DFT-PBEsol predicts that BeCd₃Te₄ (P4̄3m) has an energy of formation of -0.34 eV per atom.